{"formula": "PdNi2CuIn2", "sg": "Cmmm", "xc": "PET-OMat-S (machine-learned potential)", "E_form [eV atom⁻¹]": -0.03}
{"formula": "B2 TaRu", "sg": "Pm-3m", "xc": "LDA", "D(E) averaged from about 0.2 eV below to about 0.2 eV above EF [states/eV per atom]": 1.492, "Fermi velocity averaged over the Fermi surface [10⁵ m/s]": 3.601}
{"formula": "Hf3TiSe8", "sg": "R-3m", "case": "at 3 GPa", "xc": "r²SCAN+D3(BJ)", "a-axis lattice constant [angstrom]": 7.299, "lattice parameter c [angstrom]": 18.08, "theoretical density [g/cm^3]": 7.255, "average distance from each atom to its closest neighbor [angstrom]": 2.593, "shortest Hf nearest-neighbour distance [angstrom]": 2.631, "distance from hafnium to the furthest atom in its first coordination sphere [angstrom]": 2.634}
{"formula": "In4Sn4SbP3", "sg": "P-43m", "xc": "HSE06", "remark": "doubtful: it includes the strain energy of another functional's geometry", "E_form [eV atom⁻¹]": 0.42}
{"formula": "NbIrGa5", "sg": "P4/mmm", "case": "on the lattice of ZrIrGa5", "xc": "mBEEF", "remark": "doubtful: the cell isn't fully relaxed", "D(E) averaged from about 0.2 eV below to about 0.2 eV above EF [states/eV per atom]": 0.472}
{"formula": "Zr2Si", "sg": "I4/mcm", "case": "+2.4% uniaxial strain along [110]", "xc": "r2SCAN", "D(E) averaged from about 0.2 eV below to about 0.2 eV above EF [states/eV per atom]": 0.449, "elastic strain energy [meV/atom]": 6.888, "uniaxial normal stress (compression negative) [GPa]": 4.786}
{"formula": "In3GaNAs3", "sg": "R3m", "case": "at 8 GPa", "xc": "LAK", "D(E) averaged from about 0.2 eV below to about 0.2 eV above EF [states/eV per atom]": 0.103}
{"formula": "Pb3P2Se6", "sg": "P-3", "xc": "SevenNet-l3i5 (machine-learned potential)", "V/N [Å³ per atom]": 29.7}
{"formula": "SnZnTe2", "sg": "P3m1", "xc": "r²SCAN+D3(BJ)", "Voigt–Reuss–Hill shear modulus [GPa]": 12.91, "polycrystalline Young's modulus (Hill) [GPa]": 32.94, "elastic stiffness c11 [GPa]": 63.62, "elastic stiffness c12 [GPa]": 24.52, "elastic stiffness c13 [GPa]": 10.66}
{"formula": "tetragonal CsO2", "sg": "I4/mmm", "case": "+2.4% biaxial strain in the (001) plane, other dimensions held", "xc": "r2SCAN", "average distance from each atom to its closest neighbor [angstrom]": 1.880, "shortest O nearest-neighbour distance [angstrom]": 1.342, "distance from oxygen to the furthest atom in its first coordination sphere [angstrom]": 1.342}
{"formula": "NiIn4Ag", "sg": "P4/mmm", "case": "+1.5% biaxial strain in the (001) plane", "xc": "r2SCAN", "a-axis lattice constant [angstrom]": 3.164, "lattice parameter c [angstrom]": 12.57, "theoretical density [g/cm^3]": 8.258, "average distance from each atom to its closest neighbor [angstrom]": 2.897, "shortest Ag nearest-neighbour distance [angstrom]": 3.056, "distance from silver to the furthest atom in its first coordination sphere [angstrom]": 3.164}
{"formula": "Sc2GaSb", "sg": "Cmcm", "xc": "HSE06", "computed band gap [eV]": 0.00}
{"formula": "C12H4F4Cl2O2", "sg": "P-1", "case": "at 1 GPa", "xc": "rVV10", "V/N [Å³ per atom]": 11.5}
{"formula": "Ta6Al7", "sg": "R-3m", "case": "-2% uniaxial strain along [11-20]", "xc": "r2SCAN", "lattice parameter c [angstrom]": 27.77, "theoretical density [g/cm^3]": 10.24, "average distance from each atom to its closest neighbor [angstrom]": 2.621, "shortest Al nearest-neighbour distance [angstrom]": 2.480, "distance from aluminum to the furthest atom in its first coordination sphere [angstrom]": 3.056, "⟨ε⊥⟩ [%]": 0.481}
{"formula": "CrTi2NbN4", "sg": "C2/m", "xc": "PBEsol", "D(E) averaged from about 0.2 eV below to about 0.2 eV above EF [states/eV per atom]": 0.519, "spin polarisation near the Fermi level [%]": 3.84, "largest single-site spin moment (m_max) [Bohr magnetons]": 1.167}
{"formula": "CuNbO3", "sg": "C2/m", "case": "+1.5% uniaxial strain along [001], other dimensions held", "xc": "PBEsol", "elastic strain energy [meV/atom]": 1.152, "uniaxial normal stress (compression negative) [GPa]": 2.688}